Calculated properties

BiGa2S4 in P4/nnc; r2SCAN+rVV10; shear modulus G: 22 GPa; Young's modulus of elasticity: 53 GPa
WIr31 in Pm-3m, treated as non-magnetic; r2SCAN meta-GGA; calculated band gap Eg: 0.00 eV
Cd2Si2As3P in C2; G0W0 from r2SCAN (with r2SCAN's spin-orbit coupling added); calculated direct bandgap Eg,dir (G0W0 with SOC): 1.86 eV; calculated offset of the smallest direct gap above the band gap in G0W0 with SOC: 0.00 eV
BaPb2(SO4)3 in P1, neutral O vacancy defect (Vac_O); r2SCAN meta-GGA; M_tot(with vacancy) − M_tot(pristine): 0.00 μ_B
RbK3(TeO3)2 in P-3; r2SCAN meta-GGA; mean atomic volume: 21.1 Å3/atom
Y5Al2Te2 in Cmce; r2SCAN+rVV10; mean atomic volume: 27.1 Å3/atom
SnTaO3 in C2, P at an interstitial site (P_i); a hydrogen-like model (on r2SCAN's band mass) (remark: a hydrogen-like estimate); donor depth below Ec: 0.00 eV; distance of the deepest charge transition level from the closer band edge: 0.01 eV
In11VMo12O48 in Cmmm; r2SCAN+U; shear modulus G: 89 GPa; Young's modulus of elasticity: 235 GPa
Ni2MnGa in I4/mmm; r2SCAN meta-GGA; shear modulus G: 70 GPa; Young's modulus of elasticity: 183 GPa
delta′-strontium metasilicate in P21/c; r2SCAN+U ΔSCF, scaled to measurement; estimated position of the lowest-energy 4f–5d absorption of trivalent cerium: 3.78 eV
LuAlO3 (LuAP) in Pnma; PBE0; calculated direct band gap: 8.48 eV; bandgap calculated with spin–orbit coupling (SOC): 8.45 eV; density: 8.36 g/cc; energy relative to the most stable decomposition products: 14 meV/atom; vs experiment: density = 8.34 g/cm³ (perovskite, single crystal)
CoAl6 in Cmcm; r2SCAN meta-GGA; net magnetic moment μ: 0.00 Bohr magnetons per atom